compound & symmetry & case & theory & ρλ along the a axis at constant λ [×10⁻¹⁶ Ω m²] & resistivity–mean free path product for transport along c, constant-λ approximation [×10⁻¹⁶ Ω m²] & ρ×λ figure of merit (constant mean free path, from the isotropic average of the conductivity tensor) [×10⁻¹⁶ Ω m²] \\
\hline
BaPd2As2 & P4/mmm & r2SCAN structure & LAK & 19.1 & 36.2 & 22.7 \\